[r2SCAN+rVV10] rhombohedral Ba6P3N (R-3): E_form = -1.1 eV per atom